First-principles data

Q: What does r²SCAN+rVV10 give for the monoclinic NaBr·2H2O(010) surface in P21/c (outermost layer H (out of HO), subsurface O (out of HO) and H)?
A: The outward relaxation of surface H atoms relative to the slab center is 0.47 angstrom.

Task: estimate the r²SCAN+rVV10 with HSE06 band edges result for interstitial Br in SrThBr6 in Pmma.
Answer: ZPL (h⁺ capture at q = -1) 2.20 eV, Franck-Condon shift dFC for capture of a hole by a center of charge -1 0.73 eV, average phonon energy for hole capture in charge state -1 16 meV, HR factor S, lower limit (h⁺ capture, charge state -1) 46.4, classical barrier ΔEb for non-radiative hole capture in the -1 charge state 0.75 eV and photoluminescence peak energy for radiative recombination of a valence-band hole with the defect in charge state -1 1.47 eV

Task: estimate the r2SCAN meta-GGA result for interstitial hydrogen diffusion in zinc blende gallium monoarsenide (charge state -1).
Answer: 3D migration barrier 0.97 eV

Task: estimate the r²SCAN+rVV10 result for the Bi2Te3-type indium sesquitelluride(11-26) surface (outermost layer Te, subsurface In and Te).
Answer: mean in-plane tensile surface stress 0.4 N/m

Task: estimate the HSE06 hybrid DFT result for an indium–copper defect pair (In_Hf–Cu_i) in m-hafnium(IV) oxide.
Answer: charge-state transition level (2+/+) referenced to the VBM 0.85 eV, charge-state transition level (2+/+) under the CBM 4.84 eV, charge-state transition level (+/0) referenced to the VBM 2.78 eV and charge-state transition level (+/0) under the CBM 2.90 eV

Task: estimate the HSE06 hybrid DFT result for Na on Cd's site in Na4CdU3N8 in R-3m.
Answer: charge-state transition level (0/−) referenced to the VBM 0.04 eV and charge-state transition level (0/−) under the CBM 2.23 eV

Task: estimate the r²SCAN with HSE06 band edges result for O vacancy in Sr2ZnSi2O7 in P-421m (site 4e at 0.36 0.86 0.74, in the growth that favours it most) (remark: further charges may be stable).
Answer: defect formation enthalpy with the Fermi energy at midgap 2.34 eV

Q: What does HSE06 hybrid DFT give for a phosphorus–hydrogen defect pair (P_Si–H_i) in tetragonal hafnium(IV) silicate in I41/amd?
A: The metastable charge-state transition level (−/2−) referenced to the VBM is 5.40 eV, the metastable charge-state transition level (−/2−) under the CBM is 1.84 eV, the metastable charge-state transition level (2−/3−) referenced to the VBM is 7.20 eV and the metastable charge-state transition level (2−/3−) under the CBM is 0.04 eV.